First-principles data

r²SCAN predicts that CrNiRh2 [P4/mmm] has a shear modulus of elasticity of 124 GPa, a Young modulus of 310 GPa, a Poisson's ratio ν of 0.25, a theoretical density of 10.2 g/cm3, a bulk modulus −V(∂P/∂V) of 203 GPa and a universal anisotropy factor A<sub>U</sub> of 0.49. r2SCAN+U gives Ba<sub>2</sub>Fe<sub>2</sub>Ti<sub>4</sub>O<sub>13</sub> [C2/m] a shear modulus of elasticity of 68.3 GPa, a Young modulus of 177 GPa, a Poisson's ratio ν of 0.29, a theoretical density of 4.85 g/cm3, a bulk modulus −V(∂P/∂V) of 138 GPa and a universal anisotropy factor A<sub>U</sub> of 0.48. r²SCAN gives Na<sub>4</sub>(SeO<sub>4</sub>)<sub>2</sub>·3H<sub>2</sub>O [Fdd2] a shear modulus of elasticity of 18.7 GPa, a Young modulus of 47.4 GPa, a Poisson's ratio ν of 0.27, a theoretical density of 2.81 g/cm3, a bulk modulus −V(∂P/∂V) of 33.3 GPa and a universal anisotropy factor A<sub>U</sub> of 0.31. r²SCAN gives Nb2MnPd9 [P4/mmm] a shear modulus of elasticity of 85.9 GPa, a Young modulus of 224 GPa, a Poisson's ratio ν of 0.31, a theoretical density of 10.9 g/cm3, a bulk modulus −V(∂P/∂V) of 192 GPa and a universal anisotropy factor A<sub>U</sub> of 0.40. r2SCAN+rVV10 predicts that C<sub>13</sub>H<sub>14</sub>O<sub>5</sub> [P2<sub>1</sub>] has a shear modulus of elasticity of 6.8 GPa, a Young modulus of 17.7 GPa, a Poisson's ratio ν of 0.30, a theoretical density of 1.54 g/cm3, a bulk modulus −V(∂P/∂V) of 14.0 GPa and a universal anisotropy factor A<sub>U</sub> of 2.0. r2SCAN+rVV10 predicts that AgInTeSe [R3m] has a shear modulus of elasticity of 8.3 GPa, a Young modulus of 23.6 GPa, a Poisson's ratio ν of 0.42, a theoretical density of 5.79 g/cm3, a bulk modulus −V(∂P/∂V) of 47.4 GPa and a universal anisotropy factor A<sub>U</sub> of 2.4. r²SCAN gives Mg3Ag4Zn2 [C2/m] a shear modulus of elasticity of 25.7 GPa, a Young modulus of 69.4 GPa, a Poisson's ratio ν of 0.35, a theoretical density of 6.90 g/cm3, a bulk modulus −V(∂P/∂V) of 78.9 GPa and a universal anisotropy factor A<sub>U</sub> of 7.5. r2SCAN+rVV10 gives Mg<sub>2</sub>MnSe<sub>3</sub> [Imm2] a shear modulus of elasticity of 16.1 GPa, a Young modulus of 43.9 GPa, a Poisson's ratio ν of 0.36, a theoretical density of 3.68 g/cm3, a bulk modulus −V(∂P/∂V) of 52.2 GPa and a universal anisotropy factor A<sub>U</sub> of 1.2.